Calculated properties

When Ba11Sb4Se5 (space group C2/m) is calculated with r2SCAN meta-GGA, the formation energy is -1.79 eV per atom.

We ran r2SCAN meta-GGA on VFe2B2 (space group Amm2) and found that its formation energy is -0.43 eV per atom.

We ran r2SCAN meta-GGA on LiCa2In (space group Fm-3m) and found that its volume is 28.8 Å³ per atom.

When LiMn2F6 (space group Pc) is calculated with r2SCAN+U, the volume is 11.6 Å³ per atom.

When LaAu3O6 (space group P-3m1) is calculated with r2SCAN meta-GGA, the volume is 15.3 Å³ per atom.

When K2MgBeP2 (space group Ibam) is calculated with HSE06 hybrid DFT, the calculated least direct gap is 2.46 eV.

We ran r2SCAN meta-GGA on NaGaH3 (space group C2/m) and found that its mean energy to give off all its H2 is 0.38 eV per molecule and its mass that it can give off as H2 is 3.16 %.

When TiI2F2 (space group I4/mmm) is calculated with r2SCAN+D4, the density is 4.37 g/cm³.

We ran r2SCAN meta-GGA on Li2BeC (space group Cmcm) and found that its net magnetic moment is 0.00 μB per atom.

We ran DFT (PBE) on Cs2AuBr (space group Fm-3m) and found that its density is 5.31 g/cm³, its energy above competing phases is 31 meV/atom and its cohesive energy is 2.50 eV/atom.

We ran r2SCAN+rVV10 on BiGeTe3 (space group R-3) and found that its density is 6.51 g/cm³ and its cohesive energy is 3.02 eV/atom.

When KBiClF7 (space group C2/m) is calculated with r2SCAN meta-GGA, the formation energy is -1.98 eV per atom.